crystal  case  functional  m(S) within the atomic spheres at t = 96.49 fs [Bohr magnetons]  m(S) within the atomic spheres at t = 133.91 fs [Bohr magnetons]
initially bare Cu(110), then modified (added S: 8.4 per nm²)  recoil ejection of S from the surface, kick along the outward normal to the S atom, which has 4 S-Cu bonds to the surface and is outermost, 0.72 nm² cell at 0 K, one trajectory after a recoil of 6.292 eV  r2SCAN molecular dynamics  0.93  1.02